Computed values

Task: estimate the ωB97M-V/SMD//B3LYP-D4 with no outer waters result for the aqueous [Ru(C2O4)2(H2O)2]²⁻ ion (octahedral, singlet, ligand bound by 4 carboxyl O; ligand, in any protonation state: oxalate).
Answer: minimum WBI of the Ru–O bonds to the ligand's carboxyl donor atoms 0.32, max WBI(Ru–O_carboxyl) 0.35 and Wiberg bond index for Ru–O(aqua) 0.25